| Crystal | Space group | Case | Functional | Remark | Result |
|---|---|---|---|---|---|
| barium gold arsenide Ba2AuAs | R3m | - | PET-OMAD-S (machine-learned potential) | - | lowest zone-centre optic mode frequency (negative when imaginary) 51.42 cm⁻¹; mean phonon thermal conductivity κph at a temperature of 300 K 0.742 W/mK; κL (⊥ c, 300 K) 0.732 W/mK; c-axis lattice thermal conductivity at 300 K 0.760 W/mK; orientation-averaged phonon thermal conductivity at 300 K for isotopically pure material 0.742 W/mK |
| LiIrTe2 | R-3m | - | r2SCAN+D3(BJ) | - | enthalpy of formation -0.50 eV/atom |
| Ge2Y2S5 | P-3m1 | - | revTPSS | - | calculated E_gap 0.90 eV |
| Zr-Ru-Ir-Al compound ZrRuIrAl | F-43m | - | M11 | - | calculated E_gap 4.52 eV |
| Hf-Zr-Cu compound HfZrCu4 | F-43m | - | MACE-MPA-0 (machine-learned potential) | - | compression modulus 119 GPa |
| Sc2GaP | Cmcm | - | r2SCAN | without LO-TO splitting | highest optical phonon frequency at Γ 368 cm⁻¹ |
| Co-Sn compound CoSn | Cmcm | - | CHGNet 0.3.0 (machine-learned potential) | doubtful: it relaxed to a cell whose proportions differ from the given one's by over 8% | maximum zone-centre phonon frequency ω_max of the modelled cell 163.5 cm⁻¹ |
| Sr2Au2SSeF2 | P4mm | - | PBEsol | - | lowest zone-centre optic mode frequency (negative when imaginary) -102.3 cm⁻¹ |
| Hf2Ag | I4/mmm | - | HSE06 | - | enthalpy of formation -0.11 eV/atom |
| CuIn2AsTe2 | I-4m2 | - | PET-OMAD-S (machine-learned potential) | without LO-TO splitting | highest optical phonon frequency at Γ 206 cm⁻¹ |
| boron monoselenide (BSe) | R-3m | -1% biaxial strain in the (0001) plane | HSE06+D3(BJ) | - | calculated minimum vertical band gap 4.056 eV |
| ZrNbS3Te | P3m1 | - | rVV10 | - | V/N 23.6 Å^3/atom |